optB88-vdW//rev-vdW-DF2 gives loss of one I atom from adsorbed SiClI2 to the surface, forming SiClI* and I*, on Si-terminated Mo5Si3(110) (remark: the same calculation in rev-vdW-DF2 missed its lab check; further bonds break past the saddle) an energy barrier for the surface reaction from the adsorbed initial state of 0.16 eV.
rev-vdW-DF2 gives SiH2I adsorbed on Si-terminated tetragonal MoSi2(112) precovered with 6.5 Br per nm² (1.24 nm² cell) (remark: this method missed its lab check on clean surfaces; the surface itself rearranges; the layer has a lower arrangement that the search missed) a formation energy relative to SiH4(g), HI(g) and H2(g) of -0.69 eV and a shift in adsorption energy vs. the clean surface (positive if weaker) of 1.03 eV.
r2SCAN+rVV10//rev-vdW-DF2 predicts that Cu(hfac)(vtms) adsorbed on Al-terminated θ-CuAl2(001) precovered with 1.6 CH3CH(CH2)CH3 per nm² (1.83 nm² cell, hfac: hexafluoroacetylacetonate, vtms: vinyltrimethylsilane, SiC5H12) (remark: the same calculation in rev-vdW-DF2 missed its lab check on clean surfaces; the layer has a lower arrangement that the search missed) has an adsorption energy ΔE_ads (exothermic negative) of -3.75 eV.
r2SCAN with a full core hole predicts that an O atom (of a hydroxyl; neighbours Zn at 1.99 Å (which has 4 O), Zn at 2.09 Å (4 O), Zn at 2.10 Å (4 O); H at 0.968 Å; 0.97 Å from the defect) at interstitial H (charge +1; as a hydroxyl; nearest metals Zn at 2.4 Å, Zn at 2.6 Å, Zn at 2.6 Å, Zn at 3.0 Å and Ga at 3.0 Å) in Ga-Zn-O in the amorphous phase (Ga:Zn at. ratio 1:5) (remark: such values missed their lab check; a learned potential made the glass) has an O K-edge NEXAFS onset shift referenced to the same atom without the defect of 1.63 eV and an O K-edge XANES centroid shift (same atom, with defect minus without) of 0.61 eV.
HSE06 on r2SCAN geometries gives an O atom (bonded to 2 Ga and 1 Zn; 2.51 Å from the defect) at interstitial H (charge -1; as H on metal; nearest metals Zn at 1.7 Å, Ga at 1.7 Å, Zn at 2.6 Å, Ga at 3.2 Å and In at 3.3 Å) in amorphous InGaZnO_x (In/Ga/Zn molar ratio 1/1/2) (remark: such values missed their lab check; a learned potential made the glass; usually not the lowest form at this charge; includes a lasting rearrangement of the glass) a C_Q (e²qQ/h) of ¹⁷O of 5.55 MHz.
HSE06 predicts that the complex formed by substitutional gold and interstitial sodium in diamond cubic Si (Fd-3m, no. 227) (charge -1, spin 1/2, about C1 symmetry, nucleus: Na with 9 Si at 2.52 to 2.78 Å and 1 Au at 2.57 Å, part of the defect, 2.77 Å from the atom with the most spin) (remark: the isotropic part lacks core polarization) has a principal component of the sodium-23 hyperfine interaction closest to zero of 0.06 MHz, a ²³Na HFC principal value Ai (middle in magnitude) of -4.25 MHz and a ²³Na A-tensor eigenvalue with the largest absolute value of -4.80 MHz.
r2SCAN with a full core hole predicts that an O atom (neighbours Zn at 1.96 Å (which has 4 O), Zn at 1.98 Å (4 O), Zn at 2.01 Å (5 O), In at 2.13 Å (5 O)) in amorphous InGaZnO_x (In/Ga/Zn molar ratio 5/1/6) (non-defective cell, melt-quench realization 6, spectrum broadened by 1 eV, photon energies calibrated using the experimental ZnO peak) (remark: not checked against measurements; a learned potential made the glass) has an O K-edge XAS peak cross-section (1st of 3 peaks) of 1.01 Mb, an O K-edge XAS peak cross-section (peak 2 of 3) of 1.05 Mb and an O K-edge absorption cross section at the 3rd of 3 peaks of 0.38 Mb.
r2SCAN+rVV10 with HSE06 band edges gives interstitial phosphorus in Bi3SbTe6 (R-3m, no. 166) (ordered phase of the alloy) (remark: a lower state may be missing; this method missed its lab check) an upper limit of the stable charge-state range of 3 e and a lower limit of the stable charge states of -1 e.
rev-vdW-DF2//r2SCAN+rVV10 gives the etch step *RhF3 + *F → RhF4(g) (the Rh is an adatom, and takes F from the terrace) on Rh(111) with 1.0 F per nm² on its terrace (0.99 nm² cell) (remark: not checked against measurements; its electronic state is in doubt; r2SCAN+rVV10's magnetism here may be an artefact; the initial surface has a lower form) a ΔE_rxn before desorption of the products of -0.13 eV and a reaction energy, final state the adsorbed product in its most stable form found of -0.32 eV.
r2SCAN ΔSCF on r2SCAN+rVV10 geometries predicts that an O atom (bonded to C; O-C 1.14 Å; one of 4 alike) of intact adsorbed dicobalt hexacarbonyl tert-butylacetylene on Ir(111) with one fcc-bound O atom per four top-layer Ir atoms (2×2 periodicity) (adsorption density 0.98 nm⁻²) (remark: not checked against measurements; at best metastable, as a reacted form is lower) has an initial-state part of the O 1s shift (relative to O bonded to C in gaseous CCTBA, after adding the adsorbate-free surface's work function) of 0.97 eV.
harmonic transition-state theory on rev-vdW-DF2 predicts that the surface reaction Si2H6* → SiH3SiH2* + H* on the (110) face of CsCl-type RuSi with mixed Ru–Si termination and 2.1 preadsorbed C(CH2)3 per nm² (0.97 nm² cell, tmm: trimethylenemethane) (remark: this method missed its lab check on clean surfaces' barriers; a bond is so stretched that an adsorbate may be little more than its pieces) has a log10 kb (s⁻¹ per site, unit coverages) at 300 °C of 6.8.
HSE06 gives the complex formed by a phosphorus atom occupying a silicon lattice site and a sulfur atom occupying an oxygen lattice site in alpha-quartz SiO2 (P3221, no. 154) (charge 0, spin 1/2, about C1 symmetry, nucleus: O with 1 P at 1.63 Å and 1 Si at 1.64 Å, 1.63 Å from the atom with the most spin) (remark: this charge is never the stable one) a site-projected net spin of p character (PAW sphere) of 0.114 electrons.
rev-vdW-DF2 gives the reaction TaH3(NH3)Cp2* → TaH2(NH3)Cp2* + H* on N-terminated ε-TaN(10-11) (remark: this method puts whole depositions too far uphill; an adsorbate's ring lies on the surface, and has nearly left its metal) a reaction energy with each species adsorbed separately of -1.45 eV.
ωB97M-V//r2SCAN+rVV10 gives the etch step (*Ge)2(*GeH)Ge(SH) + H2O(g) + H2O(g) → (*Ge)2Ge(OH)(SH) + *GeH2 + H2O(g) (H2O breaking the Ge-Ge dimer bond, with a second H2O as the proton's relay) on half-SH, half-H terminated Ge(100)-(2×1) surface (one of each per dimer, every SH on the same side of the row) (starting bond lengths at the Ge site: S 2.26, Ge 2.45, Ge 2.46, Ge 2.50 Å, 1.28 nm² cell) (remark: r2SCAN+rVV10 missed its lab check on barriers) an activation barrier relative to the adsorbed state of 1.58 eV, a transition-state energy relative to the separated reactants of 0.57 eV, an Ea,rev (from the adsorbed products) of 1.10 eV and an overall activation energy with desorption included, taken as the largest climb from any state to a later one of 1.58 eV.
RPBE ΔSCF on r2SCAN+rVV10 geometries gives a surface W atom (bonded to H and 10 W; level with the adsorbate-free surface's top heavy atom; one of 3 alike) beside reacted H2Se (split into Se (on W) and 2 × H (on W)) on clean W(110) surface (adsorption density 0.88 nm⁻²) (remark: its lab check passed, but had no case like this; other products may be lower) a binding energy of the W 4f7/2 photoemission line (zero at the Fermi level, calibrated using one measured line) of 31.20 eV and a binding energy offset of the tungsten 4f7/2 photoemission peak from the substrate's own peak of -0.19 eV.
r2SCAN+rVV10//rev-vdW-DF2 predicts that the reaction N2O* → NO* + N* on Ru(0001) precovered with 2.0 CH2CHCHCH2 per nm² (1.02 nm² cell) (remark: not checked against measurements) has a reaction energy with each species adsorbed separately of -2.09 eV.